Simulation summary

r2SCAN run on double perovskite LiBa2ReO6 (space group Fm-3m, no. 225) finished: net spin moment = 0.0 μB per atom